Calculated properties

According to ωB97M-V//ωB97X-D3(BJ), gaseous Co(NH2)(chd)⁻ (quartet, anion of: amido(1,3-cyclohexadiene)cobalt) (remark: the doublet is spin-contaminated, so the true gap may differ much; a ground state's spin is unsure) has an electronic energy of the doublet relative to the quartet of 0.01 eV.
According to LAK on r²SCAN geometries, an O atom (bonded to 4 In; 2.97 Å from the defect) at interstitial H (charge -1; as H on metal; nearest metals Zn at 1.7 Å, In at 1.9 Å, Zn at 2.5 Å, Zn at 3.2 Å and In at 3.3 Å) in indium zinc oxide (amorphous, 1 In per 1 Zn) (remark: such values missed their lab check; a learned potential made the glass; usually not the lowest form at this charge) has an oxygen-17 quadrupolar coupling C_Q of 1.01 MHz.
According to ωB97M-V//r²SCAN+rVV10, the reaction La(OCH3)2* + F* + CH3OH(g) → La(OCH3)3* + HF(g) at a top La atom (originally bonded to 9 F) on (0001) surface of LaF3 (1.33 nm² slab cell) (remark: not checked against measurements) has a reaction energy of the ligand's uptake of 0.62 eV.
At the r²SCAN+rVV10 level, a wurtzite Al0.67Sc0.33N(0001) capacitor with short-circuited Al(111) electrodes (8 cation planes thick, ordered alloy with zigzag chains of the rarer cation, fcc Al strained to fit the film, abrupt single-domain model, with 1 N added for each outermost cation at its top interface, polarized toward the top interface) (remark: not checked against measurements; an electrode reconstructed) shows an out-of-plane strain ε33 at the film's midplane (reference: bulk at the same in-plane lattice) of -0.5 %.
At the PBE0-D3(BJ)//ωB97X-D3(BJ) level, the gas-phase ion-pair formation e⁻ + MoO2ClBr → MoO2Br⁺ + Cl⁻ + e⁻ (remark: not checked against measurements) shows a thermodynamic threshold (T = 0 K) of 9.90 eV.
According to transition-state theory on r²SCAN+rVV10, one Ne atom on free-standing monolayer 1H-MoS2 with O in place of one S of the upper face (remark: not checked against measurements; bonds of the sheet break open; new bonds form within the sheet; assumes that the spin changes freely; rough, by a factor of ten or more; no tunnelling) has a log10 of the through-sheet barrier-crossing rate (s⁻¹ per pore, from the gas phase at 1 bar, 25 °C) of -136.7, a common logarithm of the kinetic prefactor in s⁻¹ for transmission through one opening from gas at 1 bar and 25 °C of 5.8, a log10 of the through-sheet barrier-crossing rate (s⁻¹ per pore, from the gas phase at 1 bar, 400 °C) of -57.0 and a common logarithm of the kinetic prefactor in s⁻¹ for transmission through one opening from gas at 1 bar and 400 °C of 6.1.
At the DFT-r2SCAN level, an In atom (bonded to 5 O; 3.93 Å from the defect) at an O vacancy (charge +2; the missing O was bonded to 2 In and 1 Ga; nearest metals Ga at 1.9 Å, In at 2.2 Å, In at 2.2 Å, In at 3.4 Å and In at 3.8 Å) in amorphous 3:1:1 indium-gallium-zinc oxide (remark: such values missed their lab check, which had only other elements; a learned potential made the glass; includes a lasting rearrangement of the glass) shows a ¹¹⁵In quadrupole coupling C_Q (eQV_zz/h) of -261 MHz and an asymmetry parameter η of the electric field gradient tensor of 0.66.
According to ωB97M-V/SMD//B3LYP-D4 with no outer waters, the complexation equilibrium [Fe(H2O)6]²⁺ + C2O4²⁻ ⇌ [Fe(C2O4)(H2O)4] + 2 H2O in water (ligand, in any protonation state: oxalate) (remark: this method missed its lab check; the method's mean absolute error on like measurements is 8.1 log units) has a decadic logarithm of the complexation constant at 25 °C of 13.7 and a standard-state reaction Gibbs free energy (25 °C) of -78.2 kJ mol⁻¹.
According to r²SCAN with HSE06 band edges, a F_O center in β-gallia (space group C2/m) (4i site, CN = 3 (Ga), d_avg = 1.91 Å, each μ equal to that of the pure element) (remark: not checked against measurements) has a formation energy (EF = Eg/2) of -1.42 eV and a stable charge state q at midgap EF of 1 e.
At the r²SCAN + T-matrix and Boltzmann transport level, Ge on Al's site in zinc-blende AlAs (space group F-43m) (charge +1, no free-carrier scattering, 1e20 defects/cm³) (remark: this method missed its lab check on dopants that give free carriers; the defect's scattering is probably a little low) shows a mean phonon-defect scattering rate at 0.5 THz (force-constant perturbation only) of 0.0011 ns⁻¹, a mean phonon-defect scattering rate at 1 THz (force-constant perturbation only) of 0.025 ns⁻¹, a mean phonon-defect scattering rate at 1.5 THz (force-constant perturbation only) of 0.17 ns⁻¹, a mean phonon-defect scattering rate at 2 THz (force-constant perturbation only) of 0.91 ns⁻¹, a mean phonon-defect scattering rate at 3 THz (force-constant perturbation only) of 12 ns⁻¹ and a mean phonon-defect scattering rate at 4 THz (force-constant perturbation only) of 7.9 ns⁻¹.
According to harmonic transition-state theory on rev-vdW-DF2, the elementary step CH3C(CH2)OH* + * → CH3C(CH)OH* + H* on Ir(211) (remark: this method missed its lab check on barriers) has a 200 °C forward rate constant, log10(k/s⁻¹) of 11.5, a 300 °C forward rate constant, log10(k/s⁻¹) of 11.8, a 400 °C forward rate constant, log10(k/s⁻¹) of 12.1, a common logarithm of the rate constant of the back reaction in s⁻¹ per site, at 300 °C and unit coverages of 6.9 and a log10 of the reactive sticking probability at 300 °C of 0.0.
At the rev-vdW-DF2 level, N2H4 coadsorbed with acac on Rh(111) (acac preadsorbed at 1.9 nm⁻²) (1.57 nm² cell, acac: acetylacetonate) (remark: this method missed its lab check on clean surfaces) shows a chemisorption or physisorption energy (negative if bound) of -2.08 eV.